Task: estimate the r2SCAN result for an In atom (bonded to 6 O and 1 H; to 6 O without the defect; 2.37 Å from the defect) at interstitial H (charge -1; as H on metal; nearest metals In at 1.8 Å, In at 2.1 Å, In at 2.4 Å, Zn at 3.0 Å and Zn at 3.1 Å) in amorphous In-Zn oxide (In:Zn = 2:1) (remark: not checked against measurements; a learned potential made the glass; usually not the lowest form at this charge; without the cell's charged background, about 0.2 eV higher per unit of positive charge; with the core hole its sign may differ).
Answer: initial-state In 1s binding-energy shift (relative to its element's mean in the defect-free film) -0.16 eV and initial-state In 1s binding-energy shift (relative to the same atom without the defect) -0.09 eV

Q: What does r2SCAN give for an In atom (bonded to 6 O; 3.37 Å from the defect) at an O vacancy (charge +2; the missing O was bonded to 2 In and 1 Ga; nearest metals Ga at 2.0 Å, In at 2.0 Å, In at 2.5 Å, In at 3.4 Å and In at 3.4 Å) in amorphous In-Ga oxide (In:Ga = 2:1) (remark: not checked against measurements; a learned potential made the glass; without the cell's charged background, about 0.2 eV higher per unit of positive charge; with the core hole its sign may differ)?
A: The initial-state In 1s binding-energy shift (relative to its element's mean in the defect-free film) is -0.38 eV and the initial-state In 1s binding-energy shift (relative to the same atom without the defect) is -0.15 eV.

Task: estimate the r2SCAN result for an In atom (bonded to 6 O and 1 H; to 6 O without the defect; 2.28 Å from the defect) at an O vacancy holding two H (charge 0; as two H on metals; the missing O was bonded to 2 In and 1 Zn; nearest metals Zn at 1.9 Å, In at 2.2 Å, In at 2.4 Å, Zn at 3.2 Å and In at 3.4 Å) in amorphous In-Zn-O with In:Zn = 5:1 (remark: not checked against measurements; a learned potential made the glass; the structure isn't a minimum in HSE06; with the core hole its sign may differ).
Answer: initial-state In 1s binding-energy shift (relative to its element's mean in the defect-free film) 0.07 eV and initial-state In 1s binding-energy shift (relative to the same atom without the defect) 0.20 eV